Calculated properties

Compound; Symmetry; Case; Method; Remark; Substitution energy [eV]
LaCoC2; Amm2; Rh substituting for Co, 1 in 8; LDA; doubtful: it includes the strain energy of another functional's geometry; 0.12
ZnAg3La4; P4/mmm, #123; gold atom occupying a zinc lattice site, 1 out of 4; r2SCAN+SOC; doubtful: it includes the strain energy of another functional's geometry; -1.01
Ta2Zr3Ge3; P6_3/mcm, #193; manganese atom occupying a zirconium lattice site, 1 out of 12; PBEsol; -; 2.04
CaGe2; P-3m1, #164; hafnium atom occupying a calcium lattice site (7-fold site), 1 out of 12; r2SCAN+SOC; doubtful: it includes the strain energy of another functional's geometry; 2.31
fergusonite NbLuO4; -; sulfur atom occupying an oxygen lattice site (3-fold site), 1 out of 16; SCAN+rVV10; doubtful: it includes the strain energy of another functional's geometry; 4.63
La2ZnO4; P-1; S substituting for O (site 4 of 4), 1 in 16; r2SCAN; -; 1.66
HfSHBr; -; tantalum atom occupying a hafnium lattice site in a sheet, 1 out of 9; LDA; doubtful: it includes the strain energy of another functional's geometry; 3.08
Cu3Au2Pd3; Pmmm, #47; manganese atom occupying a palladium lattice site (site 2 of 3), 1 out of 12; PBEsol; -; 0.32
Zn2Au2Ca3Sb4; P-3m1, #164; barium atom occupying a calcium lattice site (12-fold site), 1 out of 9; PBEsol; -; -0.26
Ti2ZrScP2; I4mm, #107; chlorine atom occupying a phosphorus lattice site (next to 4 Sc, 4 Ti and 1 Zr), 1 out of 10; r2SCAN; -; 1.66
Ag8As; I4/mmm, #139; gold atom occupying a silver lattice site (next to 10 Ag and 2 As), 1 out of 24; PBEsol; -; -0.10
SnPdSe3; C2/m, #12; aluminum atom occupying a palladium lattice site, 1 out of 6; MACE-MPA-0 (machine-learned potential); doubtful: it includes the strain energy of another functional's geometry; -0.50
Bi5SbTe9; P3m1, #156; zirconium atom occupying a bismuth lattice site (site 4 of 5), 1 out of 15; rVV10; doubtful; -0.93
Zn2HgCdS4; Pm, #6; copper atom occupying a cadmium lattice site, 1 out of 4; HSE06; doubtful: it includes the strain energy of another functional's geometry; 1.41
B20 RuGe; P2_13, #198; cobalt atom occupying a ruthenium lattice site, 1 out of 16; r2SCAN; -; 0.37
LaEuI4; C2/c, #15; titanium atom occupying a europium lattice site, 1 out of 4; PET-OMat-S (machine-learned potential); -; 3.62